[r2SCAN meta-GGA] Hf5NbC4 (space group P-3m1) (remark: doubtful: it includes the strain energy of another functional's geometry): formation energy from the elements = -0.81 eV/atom
[PBE0@PBE] ordered Sn0.5Ge0.5S, freestanding sheet, in the SnGeSe2 lattice: VBM depth below vacuum = 5.99 eV
[PBE+D3(BJ)] ordered Ti0.25Zr0.75S0.25Se1.75 (space group P3m1): DOS near E_F (about ±0.4 eV) = 0.201 states/eV per atom
[GGA-PBE] Tm3Co6Sn5 (space group Immm) (remark: 4f levels left out): computed band gap on the k-point mesh, which may exceed the true gap (0 if below 0.1 eV) = 0.00 eV
[GGA-PBE] ScAlO3 (space group R3c), +1.2% uniaxial strain along [11-20]: mean strain normal to the load axis = -0.362 %
[vdW-DF-C09] 21R-silicon carbide (space group R3m): computed lowest direct bandgap = 2.909 eV [lab value: SiC (3C, F-43m): smallest direct gap = 6.0 eV (298 K)]
[PBE+D3(BJ)] ordered Hf0.5Zr0.5Cl4 (space group P2) (remark: doubtful): effective mass of electrons = 6.60 m0
[GGA-PBEsol] TiWAl10 (space group P312): largest on-site spin moment = 0.001 Bohr magnetons